Calculated properties

formula & symmetry & case & functional & surface energy [J m⁻²] \\
\hline
YTaO$_4$ & I4$_1$md & (100) facet, film thickness 10.4 Å & SevenNet-0 (machine-learned potential) & 0.72 \\